Calculated properties

Task: estimate the G₀W₀@r2SCAN result for hexagonal InSiPS in P6_3mc, hexagonal (start: r²SCAN, carriers: electrons).
Answer: G₀W₀ conduction-band effective mass in the light-mass direction 0.29 m0, G₀W₀ conduction-band effective mass in the heavy-mass direction 1.74 m0, assured m*_DOS,e (G₀W₀) 2.65 m0, Nv*K* (electrons, G_0W_0) 16.8 and assured Fermi surface complexity factor for electrons from G0W0 16.8

Q: What does G₀W₀@r2SCAN give for trigonal Pd2HfS6 in P-3m1, trigonal (start: r²SCAN, carriers: electrons)?
A: The G₀W₀ conduction-band effective mass in the light-mass direction is 0.41 m0, the G₀W₀ conduction-band effective mass in the heavy-mass direction is 9.52 m0, the assured m*_DOS,e (G₀W₀) is 2.67 m0, the Nv*K* (electrons, G_0W_0) is 11.4 and the assured Fermi surface complexity factor for electrons from G0W0 is 8.9.